Computed values

Crystal & Space group & System & Theory & Remark & Result \\
\hline
Al₄NAs₃ & Amm2, no. 38 & (001)-plane biaxial strain: +1% & SevenNet-l3i5 (machine-learned potential) & - & volume 19.7 Å^3/atom \\
Pt6SnPb5 & R32 & -1.5% biaxial strain in the (0001) plane & PET-MAD-S 1.6 (machine-learned potential) & - & frequency of the lowest Γ-point optical mode (negative values denote imaginary frequencies) 56.27 cm⁻¹ \\
Al2SSe2 & Imm2 & - & LDA & doubtful: it includes the strain energy of another functional's geometry & heat of formation -0.92 eV atom⁻¹ \\
fluorite-type NiSi₂ & - & (110)-plane biaxial strain: -1.5% & HSE06 & - & calculated electronic band gap 0.00 eV \\